Computed values

A Hf atom (bonded to 6 O at 1.95 to 2.23 Å and 1 H at 2.43 Å; bonded to the added H; 1.1 Å into the monoclinic HfO2 from the interface) at interstitial H (charge -1; 0.8 Å into the amorphous SiO2 from the interface) in a stack of (001)-oriented monoclinic HfO2 on amorphous SiO2 was studied in hybrid DFT (HSE06) (remark: one small model of the interface), where its intrinsic-atomic-orbital (IAO) charge of Hf (ground state) equals 1.54 e.
An In atom (bonded to 5 O; 3.30 Å from the defect) at interstitial H (charge -1; as H on metal; nearest metals Zn at 1.7 Å, Zn at 1.7 Å, In at 2.5 Å, Ga at 3.0 Å and Zn at 3.2 Å) in amorphous multicomponent oxide with In, Ga and Zn cations in a mole ratio of 2:1:1 was studied in LAK on r2SCAN geometries (remark: such values missed their lab check, which had only other elements; a learned potential made the glass; usually not the lowest form at this charge), where its quadrupole coupling C_Q of ¹¹⁵In equals 275 MHz.
Within HSE06-D3(BJ)//r2SCAN+rVV10, the reaction Hf(NH3)2* + 4 F* → Hf vacancy + HfF4(NH3)2(g) at a top Hf atom (originally bonded to already come out onto the surface, 6.3 Å from its site, and has 6 F) on fluorinated m-HfO2(-111) with 18.3 F/nm² (surface: rebuilt, cell area: 1.31 nm²) (remark: not checked against measurements; the surface has many rebuilt forms, and lower ones may exist; the surface is metastable, as it has a lower form) is found to have a desorption energy of the etch product of 3.70 eV.
Pb substituting for Rh at an intrinsic stacking fault (ISF) on (111) in Rh (Fm-3m) was studied in DFT (r2SCAN) (remark: not checked against measurements), where its segregation energy (on the site nearest the fault plane, negative if bound) equals -0.108 eV.
Within r2SCAN+rVV10//rev-vdW-DF2, NbSi2(10-12)-Si surface carrying an atomic Br adlayer (cell cross-section 1.53 nm^2) (remark: not checked against measurements) is found to have a mean formation energy per adsorbate (0.7 per nm², against Br2(g)) of -2.20 eV, a mean formation energy per adsorbate (2.6 per nm², against Br2(g)) of -2.22 eV, a mean formation energy per adsorbate (3.9 per nm², against Br2(g)) of -2.19 eV and a mean formation energy per adsorbate (5.2 per nm², against Br2(g)) of -2.12 eV.
Within transition-state theory on optB88-vdW//r2SCAN+rVV10, MoO2Cl2 adsorbed on a full inhibitor layer of phenol (bound by phenol + OH* → C6H5O* + H2O; 3.6 per nm²), less one molecule per cell, on amorphous Al2O3 with 7.2 OH/nm² (simulation cell cross-section 1.11 nm²) (remark: not checked against measurements; one patch of a glass that a learned potential made; the slab has a lower form; with estimated vibrations) is found to have a Arrhenius activation energy of molecular desorption (400 °C) of 1.24 eV, a log10 of the rate constant of molecular desorption in s⁻¹ (250 °C) of 6.1, a log10 of the rate constant of molecular desorption in s⁻¹ (400 °C) of 8.7 and a log10 of the rate constant of molecular desorption in s⁻¹ (550 °C) of 10.4.
Within DFT (r2SCAN), a Ga atom (bonded to 6 O at 1.91 to 2.20 Å) in amorphous In-Ga oxide (In:Ga = 1:5) (defect-free, quenched sample 2) (remark: such values missed their lab check; a learned potential made the glass) is found to have a quadrupole coupling C_Q of ⁷¹Ga of 8.2 MHz and a field-gradient asymmetry η of 0.23.
Within RPBE//rev-vdW-DF2, HCOOH adsorbed on the Ru(10-15) surface (remark: the same calculation in rev-vdW-DF2 missed its lab check; some starts fell apart, so it may be short-lived) is found to have an adsorption energy (negative if bound) of -0.52 eV and a formation energy (against H2O(g), CH4(g) and H2(g)) of 1.61 eV.
the polar dissociation of an isolated GaF(OH) molecule to Ga(OH)⁺ and F⁻ by electron impact was studied in B2GP-PLYP-D3(BJ)//ωB97X-D3(BJ) (remark: not checked against measurements), where its thermochemical threshold energy at 0 K equals 9.42 eV.
Within ωB97M(2)//PBE0-D3(BJ), the gas-phase reaction Ta(OMe)5 + HF → TaF(OMe)4 + MeOH (remark: not checked against measurements) is found to have a reaction enthalpy at 298 K of -42.2 kJ/mol.
an O vacancy near the interface of amorphous Al2O3 on amorphous In3GaZn2O8 (0.4 Å into the amorphous In3GaZn2O8 from interface 1, total charge +2, reaction: H in the O vacancy + H on a nearby anion → the vacancy + H2) was studied in HISS (remark: one path at one site in one model; not checked against measurements), where its forward barrier equals 1.27 eV, its reverse barrier equals 0.60 eV and its reaction energy (final less initial state) equals 0.67 eV.
tetragonal (P42/nmc) ZrO2 with Nd on 6.25% of the cation sites and compensating vacancies on 1.56% of the O sites (stress-free, one quasi-random Zr30Nd2O63 cell) was studied in r2SCAN+rVV10, where its density equals 6.151 g/cm³.